Simulation summary

| Compound | Space group | Functional | Remark | Result |
|---|---|---|---|---|
| α-NaAlO2 | R-3m | r²SCAN | without LO-TO splitting | highest optical phonon frequency at Γ 682 cm^-1 |
| Cl1 Er1 O3 Se1 | No. 62 | r²SCAN | 4f levels left out | calculated direct band gap 5.07 eV |
| Na6 O5 Pb1 | No. 107 | HSE | - | high-frequency relative permittivity 3.10; refractive index 1.76; Δn 0.031; sub-bandgap reflectance 0.076; electronic polarizability 16.1 Å³ per formula unit |
| Fe15 Ir1 | No. 221 | r²SCAN | - | directionally averaged linear thermal expansion coefficient αL at 1000 K 12.6 10⁻⁶/K; directionally averaged linear thermal expansion coefficient αL at 1300 K 12.9 10⁻⁶/K |